| Compound | Space group | Case | Functional | Remark | Result | measured |
|---|---|---|---|---|---|---|
| AuInTe2 | P3m1 | - | PBE | doubtful | mean Fermi velocity 3.100 10⁵ m/s | - |
| CdCoO2 | R-3m | - | PBEsol | - | mean Fermi velocity 1.033 10⁵ m/s; spin polarisation near the Fermi level -98.10 %; largest spin moment on one atom 2.530 μB | - |
| MgP2Ru | R3m | on the lattice of CdRuP2 | rSCAN | - | mean Fermi velocity 3.435 10⁵ m/s | - |
| HfZrN2 | P-6m2 | +1.6% biaxial strain in the (0001) plane | LDA | doubtful | mean Fermi velocity 4.575 10⁵ m/s | - |
| CsCl-type indium monoselenide | Pm-3m | - | PBE | - | mean Fermi velocity 7.375 10⁵ m/s; energy relative to the I4/mcm structure 259.6 meV/atom | - |
| hcp lanthanum | - | +0.8% biaxial strain in the (0001) plane | r2SCAN | doubtful | mean Fermi velocity 3.513 10⁵ m/s | - |
| alpha-MnTe | P63/mmc | - | PBE | - | mean Fermi velocity 2.884 10⁵ m/s; largest spin moment on one atom 3.859 μB | ordered moment = 5 μB (NiAs type, for Mn) |
| Eu2HgIn | Fm-3m | - | r2SCAN | - | mean Fermi velocity 2.372 10⁵ m/s; largest spin moment on one atom 6.517 μB | - |